According to r2SCAN, La2Cu2GeGa (P-6m2) has a density of states within about 0.2 eV of the Fermi energy of 0.743 states/eV per atom, a ħω_p (directional average) of 3.196 eV, a ħω_p,ab of 3.695 eV, an ωp ∥ c of 1.827 eV, a (ρλ)_avg over directions of 20.45 10⁻¹⁶ Ω m² and a product of resistivity and electron mean free path in the ab plane of 15.62 10⁻¹⁶ Ω m². At the r2SCAN level, ScTiCo4 (F-43m) shows a density of states within about 0.2 eV of the Fermi energy of 1.046 states/eV per atom. According to MS2, MgZr2Al (P4/mmm) has a density of states within about 0.2 eV of the Fermi energy of 0.854 states/eV per atom and a ⟨vF⟩ of 3.168 10⁵ m/s. At the HISS+SOC level, NbCdI4 (C2/m) shows a density of states within about 0.2 eV of the Fermi energy of 0.258 states/eV per atom. At the LAK level, TaNi2Al (Fm-3m) shows a density of states within about 0.2 eV of the Fermi energy of 0.561 states/eV per atom and a ⟨vF⟩ of 3.671 10⁵ m/s. At the LDA level, Au5Si (P-62m) shows a density of states within about 0.2 eV of the Fermi energy of 0.348 states/eV per atom. According to r2SCAN, Zr5Si (R32) has a density of states within about 0.2 eV of the Fermi energy of 0.830 states/eV per atom. At the HSE06 level, HfNbTi2C4 (Pmm2) shows a density of states within about 0.2 eV of the Fermi energy of 0.170 states/eV per atom. According to r2SCAN+rVV10, Ni2AgGe (P4/mmm) has a density of states within about 0.2 eV of the Fermi energy of 0.676 states/eV per atom and a ⟨vF⟩ of 3.349 10⁵ m/s. At the OFR2 level, Y2RuAl (P4/mmm) shows a density of states within about 0.2 eV of the Fermi energy of 0.513 states/eV per atom and a ⟨vF⟩ of 4.918 10⁵ m/s. According to LDA, HfNb2Pt (P4_2/mmc) has a density of states within about 0.2 eV of the Fermi energy of 0.716 states/eV per atom. According to r2SCAN, MgRuPdIn (F-43m) (-0.8% isotropic strain within the (111) plane) has a density of states within about 0.2 eV of the Fermi energy of 0.392 states/eV per atom, a ⟨vF⟩ of 6.017 10⁵ m/s, an energy relative to the unstrained structure of 1.907 meV per atom and a mean in-plane normal stress in the tension-positive convention of -2.440 GPa. At the OFR2 level, HfCu2Zn (P4/mmm) shows a density of states within about 0.2 eV of the Fermi energy of 0.806 states/eV per atom. At the MS2 level, HfTa2Ru3 (P4/mmm) shows a density of states within about 0.2 eV of the Fermi energy of 1.111 states/eV per atom. According to AM05, CaMg2Ag2 (I4/mmm) has a density of states within about 0.2 eV of the Fermi energy of 0.496 states/eV per atom. At the r2SCAN level, TiPtHg (P4/nmm) (constrained to the TiPtAu lattice) shows a density of states within about 0.2 eV of the Fermi energy of 0.794 states/eV per atom.